C2HfNb(11-20) surface (space group R-3m, #166), 8.0 Å slab by DFT (PBE) -> surface energy per unit area 3.24 J m-2
zinc germanium dinitride(11-20) surface (space group R3m, #160), 8.0 Å slab by DFT (PBEsol) -> surface energy per unit area 1.36 J m-2
magnesium monoxide(110) surface (space group Fm-3m, #225), 10.4 Å slab by PBE+D3(BJ) (remark: doubtful: it includes the strain energy of another functional's geometry) -> surface energy per unit area 2.85 J m-2; vs measured: MgO (Fm-3m): mean surface energy 1.2 J/m² (approximate experimental value)
MnO2Zn(11-20) surface (space group P-6m2, #187), 7.1 Å slab by DFT (PBEsol) (remark: not the ground state) -> surface energy per unit area 0.87 J m-2
Ga2Al3P5 (space group Cm), (010) surface, 5.8 Å film by DFT (r2SCAN) -> surface energy per unit area 1.06 J m-2
diruthenium phosphide(010) surface (space group Pnma, #62), 7.7 Å slab by DFT (PBEsol) -> surface energy per unit area 2.44 J m-2
SnPbS2 (space group P4/mmm), (110) surface, 11.8 Å film by DFT (LDA) -> surface energy per unit area 0.26 J m-2
CdMgO3Zn(11-20) surface (space group P3m1, #156), 6.7 Å slab by MACE-MPA-0+D3(BJ) (machine-learned potential) -> surface energy per unit area 1.16 J m-2